Computed values

crystal, method, electron barrier from the lower sheet into the upper [eV]
CdBr2/BiBrTe van der Waals heterostructure, r²SCAN+rVV10 with HSE06 band edges, 0.971